Computed values

| compound | symmetry | functional | result |
|---|---|---|---|
| MnFe<sub>2</sub>Se<sub>4</sub> | C2/m | r2SCAN | mean atoms-in-molecules (AIM) charge on Mn 1.12 e; mean atoms-in-molecules (AIM) charge on Fe 1.00 e; mean atoms-in-molecules (AIM) charge on Se -0.78 e |
| Sc<sub>6</sub>RhO<sub>12</sub> | R-3 | r2SCAN | mean atoms-in-molecules (AIM) charge on Sc 2.11 e; mean atoms-in-molecules (AIM) charge on Rh 2.04 e; mean atoms-in-molecules (AIM) charge on O -1.23 e |
| BaSrCa<sub>3</sub> | Cmcm | r2SCAN | mean atoms-in-molecules (AIM) charge on Ba 0.54 e; mean atoms-in-molecules (AIM) charge on Sr 0.54 e; mean atoms-in-molecules (AIM) charge on Ca -0.36 e |
| YAgSnS<sub>3</sub> | Pnma | r2SCAN | mean atoms-in-molecules (AIM) charge on Ag 0.41 e; mean atoms-in-molecules (AIM) charge on Y 2.02 e; mean atoms-in-molecules (AIM) charge on Sn 1.06 e; mean atoms-in-molecules (AIM) charge on S -1.16 e |
| Ca<sub>2</sub>AlOsO<sub>6</sub> | P2<sub>1</sub>/c | r2SCAN | mean atoms-in-molecules (AIM) charge on Ca 1.60 e; mean atoms-in-molecules (AIM) charge on Al 2.60 e; mean atoms-in-molecules (AIM) charge on Os 2.32 e; mean atoms-in-molecules (AIM) charge on O -1.35 e |
| La<sub>2</sub>Cu(SeO<sub>3</sub>)<sub>4</sub> | P2<sub>1</sub>/c | r2SCAN+U | mean atoms-in-molecules (AIM) charge on La 2.31 e; mean atoms-in-molecules (AIM) charge on Cu 1.22 e; mean atoms-in-molecules (AIM) charge on Se 2.07 e; mean atoms-in-molecules (AIM) charge on O -1.18 e |
| CaZn<sub>2</sub>In<sub>2</sub> | I4/mmm | r2SCAN | mean atoms-in-molecules (AIM) charge on Ca 1.41 e; mean atoms-in-molecules (AIM) charge on Zn -0.48 e; mean atoms-in-molecules (AIM) charge on In -0.23 e |
| In<sub>3</sub>Te | I4/mmm | r2SCAN+rVV10 | mean atoms-in-molecules (AIM) charge on In 0.26 e; mean atoms-in-molecules (AIM) charge on Te -0.77 e |